Calculated properties

With HSE06, we obtain for a Ba dopant on a Zr site (Ba_Zr) in monoclinic ZrO2 (charge -1, spin 1/2, about C1 symmetry, nucleus: Zr with 7 O at 2.05 to 2.23 Å, 2.19 Å from the atom with the most spin) (remark: this charge is never the stable one) a CQ(⁹¹Zr) of 21.5 MHz, an asymmetry parameter η of 0.78, a net spin within the atom's Voronoi cell of -0.007 electrons, a s contribution to the site's PAW-sphere spin magnetisation of -0.001 electrons, a site-projected net spin of p character (PAW sphere) of -0.001 electrons and a d-projected spin magnetization within the atom's PAW sphere of -0.005 electrons.

Calculations on a La dopant on a Hf site adjacent to a vacancy on the O sublattice (La_Hf–V_O) in ordered Hf0.5Zr0.5O2 (space group Pc) (polar orthorhombic phase, Hf and Zr in alternate (001) planes, charge 0, spin 1/2, on the O site with 2 Hf and 1 Zr at a mean 2.11 Å, about C1 symmetry, nucleus: Zr with 7 O at 2.04 to 2.27 Å, 3.53 Å from the atom with the most spin) with r2SCAN on HSE06 geometries yield a CQ(⁹¹Zr) of 21.3 MHz and a net spin within the atom's Voronoi cell of 0.008 electrons.